Simulation summary

* Fe2PdPtNi4 in Pm, monoclinic, 2/2 SL: AM05 (remark: doubtful: it includes the strain energy of another functional's geometry) ΔH_f -0.09 eV/atom
* MgZnSi2O6 in P2/m, monoclinic, 2/2 SL: DFT-PBE average volume per atom 9.8 Å³/atom
* BiSbSeTe2, nanosheet, bilayer, 0° twist, Te atop Se: PBE+D3(BJ) (remark: doubtful) valence band maximum below the vacuum level 4.88 eV
* cadmium difluoride (CdF2), nanosheet, bilayer, 180° twist, F on top of Cd: hybrid DFT (HSE06) (remark: doubtful) valence band maximum below the vacuum level 9.97 eV
* indium(II) sulfide (InS), nanosheet, 2L, θ = 180°, S-over-hollow registry: HSE03 calculated band gap 2.03 eV
* Li2CuSb in F-43m, cubic: DFT-PBE average volume per atom 16.0 Å³/atom
* Ba2Ag2BiAs in P-6m2, 1 + 1 superlattice: PBE+rVV10L average volume per atom 30.5 Å³/atom
* ZrHfCN in P4/mmm, tetragonal: DFT-PBEsol stiffness matrix element C33 563.8 GPa, stiffness matrix element C44 176.0 GPa, Γ-point frequency of the computational cell's topmost phonon branch 545.5 cm-1, VRH Poisson's ratio 0.200, longitudinal sound velocity v_l (polycrystalline) 7.156 km s⁻¹, transverse elastic wave velocity in the polycrystal 4.383 km s⁻¹